Calculated properties

| crystal | space group | case | functional | remark | boron-11 hyperfine tensor eigenvalue closest to zero [MHz] | intermediate-magnitude principal value of the ¹¹B hyperfine tensor [MHz] | boron-11 HFC principal value (largest in magnitude) [MHz] | core contribution to A_iso(¹¹B) [MHz] |
|---|---|---|---|---|---|---|---|---|
| boron nitride (BN) | F-43m | pair made of boron-site beryllium and nitrogen-site carbon, charge -1, spin 1/2, about C3v symmetry, nucleus: B with 4 N at 1.56 to 1.57 Å, 2.85 Å from the atom with the most spin, mean of 3 alike | DFT-HSE06 | in a test radical the isotropic part was over 25% off the all-electron value | 0.01 | -2.19 | -2.76 | 0.22 |